Calculated properties

amorphous In2O3, O atom (bonded to 4 In; 3.07 Å from the defect) at an O vacancy (charge 0; the missing O was bonded to 4 In; nearest metals In at 2.0 Å, In at 2.2 Å, In at 2.5 Å, In at 2.5 Å and In at 3.4 Å)
functional: DFT-r2SCAN
remark: such values missed their lab check; a learned potential made the glass; it may ionize in a larger cell
C_Q(¹⁷O): 1.33 MHz
asymmetry ηQ of the quadrupole coupling tensor: 0.49